DFT results

With r2SCAN, we obtain for Al2 Co1 Ni1 [P21/m] (constrained to the CoNiSi2 lattice) an average nearest-neighbor distance of 2.322 angstrom and an average of the 12 shortest interatomic distances from the Al site of 2.533 angstrom.

Experiment gives unstrained V2O3 (R-3c) an ordered moment of 1.2 μB (for V). With PBEsol, we obtain for corundum-type vanadium sesquioxide (+1% (11-20) biaxial strain) a density of states N(E) averaged over approximately EF ± 0.2 eV of 0.306 states/eV per atom, a spin polarization ratio near the Fermi energy of 14.88 % and a maximum local spin moment of 1.018 μ_B.

Calculations on Ca2 Hf1 O6 Ti1 [I4/m] (+2.4% [100] uniaxial strain) with r2SCAN yield a volume per atom of 12.2 Å³/atom.

With r2SCAN-L, we obtain for C2 Y3 [R-3m] (remark: doubtful: it includes the strain energy of another functional's geometry) an E_f of -0.46 eV/atom.